HSE run on Si vacancy with added 2 H near the interface of nitrided SiO2 on 4H-SiC(11-20), 2.2 Å into the 4H-SiC from interface 1 (remark: one site in one model; the defect moves or rebonds away from this site; includes a wider rearrangement of the stack; not checked against measurements) finished: binding energy (positive if bound) relative to 2 separate atoms of interstitial H 6.8 Å into the 4H-SiC (Fermi level at the VBM of 4H-SiC) = 2.90 eV, binding energy (positive if bound) relative to 2 separate atoms of interstitial H 6.8 Å into the 4H-SiC (Fermi level at mid-gap of 4H-SiC) = 7.41 eV